According to r2SCAN+rVV10, rhombohedral Ce3 Na3 S8 U1 in R-3m, rhombohedral has a nearest-neighbour U–S distance of 2.72 Å, a nearest-neighbour Ce–S distance of 2.85 Å and a nearest-neighbour Na–S distance of 2.94 Å.
According to r2SCAN+U+rVV10, orthorhombic NH4MnPO4·H2O in Pnma, orthorhombic has a nearest-neighbour H–O distance of 0.98 Å, a nearest-neighbour N–H distance of 1.03 Å, a nearest-neighbour P–O distance of 1.52 Å and a nearest-neighbour Mn–O distance of 2.11 Å.
According to r2SCAN+rVV10, triclinic Br5 Cu2 Pt1 in P1, triclinic has a nearest-neighbour Cu–Br distance of 2.36 Å and a nearest-neighbour Pt–Br distance of 2.47 Å.
According to r²SCAN, hexagonal B2 Ir6 Sn5 in P-62m, hexagonal has a nearest-neighbour Ir–B distance of 2.18 Å, a nearest-neighbour Sn–B distance of 2.68 Å and a nearest-neighbour Ir–Sn distance of 2.69 Å.
At the r2SCAN+rVV10 level, rhombohedral Br6 Ca1 Rb4 in R-3c, rhombohedral shows a nearest-neighbour Ca–Br distance of 2.89 Å and a nearest-neighbour Rb–Br distance of 3.37 Å.
According to r²SCAN, hexagonal Ba7 F2 H12 in P-6, hexagonal has a nearest-neighbour Ba–H distance of 2.57 Å and a nearest-neighbour Ba–F distance of 3.09 Å.
At the r²SCAN level, triclinic Au1 Rh1 Y3 in P-1, triclinic shows a nearest-neighbour Y–Rh distance of 2.70 Å and a nearest-neighbour Y–Au distance of 3.01 Å.
At the r²SCAN level, CaGaIO6 in P-31c shows a nearest-neighbour I–O distance of 1.88 Å, a nearest-neighbour Ga–O distance of 1.98 Å and a nearest-neighbour Ca–O distance of 2.38 Å.
According to r2SCAN+rVV10, orthorhombic Fr1 Te3 Y1 Zn1 in Cmcm, orthorhombic has a nearest-neighbour Zn–Te distance of 2.64 Å, a nearest-neighbour Y–Te distance of 3.07 Å and a nearest-neighbour Fr–Te distance of 3.88 Å.
According to r2SCAN+rVV10, tetragonal Rh1 Sn1 Sr1 in P4/nmm, tetragonal has a nearest-neighbour Rh–Sn distance of 2.67 Å and a nearest-neighbour Sr–Rh distance of 3.26 Å.
According to r2SCAN+U, VO2 in P1 has a nearest-neighbour V–O distance of 1.71 Å.
According to r²SCAN, orthorhombic Ni1 Rh2 S4 in Imma, orthorhombic has a nearest-neighbour Rh–S distance of 2.25 Å and a nearest-neighbour Ni–S distance of 2.29 Å.
According to r²SCAN, orthorhombic Ce1 Cs2 O3 in Cmc21, orthorhombic has a nearest-neighbour Ce–O distance of 2.03 Å and a nearest-neighbour Cs–O distance of 2.98 Å.
At the r²SCAN level, hexagonal Bi1 Rh2 Sb1 in P-6m2, hexagonal shows a nearest-neighbour Rh–Sb distance of 2.71 Å and a nearest-neighbour Rh–Bi distance of 2.76 Å.
At the r²SCAN level, monoclinic Au4 Mg3 Zn2 in C2/m, monoclinic shows a nearest-neighbour Au–Zn distance of 2.71 Å and a nearest-neighbour Mg–Au distance of 2.71 Å.
According to r2SCAN+rVV10, cubic As1 Br1 Cl6 Cs2 in Fm-3m, cubic has a nearest-neighbour As–Cl distance of 2.33 Å, a nearest-neighbour Br–Cl distance of 3.04 Å and a nearest-neighbour Cs–Cl distance of 3.81 Å.